Al3O3N [R-3m, no. 166] was studied in r2SCAN, where its density equals 3.74 g/cm³, its energy above competing phases equals 57 meV/atom and its cohesive energy equals 6.21 eV/atom. As measured, Al3O3N (cubic, Fd-3m) has a density of 3.78 g/cm³ (calculated from lattice parameter).

Within Boltzmann equation in PET-MAD, on a structure that the potential relaxed and DFT didn't, Li2ScMgSnSb [R3m] (temperature: 300, grain: 50) is found to have a mean lattice thermal conductivity in grains of 50 nm at 300 K by the Boltzmann equation in a learned potential of 3.11 W/(m K).

In4SnTe4 [I-4, no. 82] was studied in r2SCAN+rVV10, where its net moment equals 0.0 μB/atom.

the MgIn3Sb3Te (01-12) surface [R3m, no. 160] was studied in r2SCAN+rVV10 (remark: may be polar), where its surface energy equals 0.6 J/m2.

Within r2SCAN, Hf2TaPt6 [P4/mmm] is found to have a volume of 16 Å³/atom.

Ag3PS4 [Pmn21] (gap: HSE06) was studied in Meep, on r2SCAN+rVV10 with the gap of HSE06, where its mask's difference in best focus between two pitches equals 9.0 nm and its contrast of the mask's dense lines equals 99.8 %.

Within PBEsol, YScSe3 [Pnma, no. 62] is found to have a net moment of 0.0 μB/atom.

the Zr2N (201) surface [P42/mnm, no. 136] was studied in r2SCAN, where its surface energy equals 2.3 J/m2.

ordered Mg0.25Hg0.75Se [P-43m, no. 215] was studied in r2SCAN+rVV10, where its volume equals 28 Å³/atom.

KAuS [Ccc2, no. 37] was studied in HSEsol, where its calculated band gap equals 3.1 eV.

CsAuP [C2/m, no. 12] was studied in r2SCAN, where its shear modulus equals 10 GPa and its Young's modulus equals 26 GPa.

ZrFePo [F-43m, no. 216] was studied in DD-r2SCANH with spin-orbit coupling, where its excess of the least direct gap over the band gap by DD-r2SCANH equals 0.62 eV.

Within r2SCAN, LiPtAsO5 [P-1, no. 2] is found to have a bulk modulus of 82 GPa.

TaMoN [P4/nmm, no. 129] (gap: HSE06, wavelength: 365, period: 100, width: 30, height: 150) was studied in Meep, on PBEsol, where its wire-grid extinction ratio at 365 nm equals 47.9 dB and its wire-grid transmittance at 365 nm equals 60 %.

Within r2SCAN, cubic SrVO3 is found to have a largest atomic moment of 0.82 μB, a magnetisation of 0.21 T, a size of the spin polarisation at Fermi level of 99 % and a lead of parallel spins over the best other order of 4 meV per magnetic atom.

Within HSE06, Si7Se12S2 [I-4, no. 82] is found to have an electronic permittivity of 2.94, a lowest optical vibration at Γ of 24 cm⁻¹ and a highest vibration at Γ, with the longitudinal shift of 539 cm⁻¹.